Computed values

non-crystalline InGaZnO4 formed by cooling at 270 kelvin per picosecond, H atom (of a hydroxyl; nearest O at 0.975 and 2.48 Å; its O has Ga at 1.93 Å (which has 4 O), In at 2.35 Å (6 O)) at interstitial H (charge +1; as a hydroxyl; nearest metals Ga at 2.4 Å, In at 2.6 Å, In at 2.8 Å, Zn at 2.9 Å and Ga at 3.1 Å) by LAK on r2SCAN geometries (remark: such values missed their lab check, which had only other elements; a learned potential made the glass) => ²H QCC (C_Q) 0.274 MHz, EFG asymmetry parameter η 0.02